DFT results

1. BeCd3Te2Se2 [Cmm2, orthorhombic]: WC (remark: doubtful: it includes the strain energy of another functional's geometry) energy relative to the composition-weighted average of BeCd3Se4 and BeCd3Te4 in their P-43m forms 19.04 meV atom⁻¹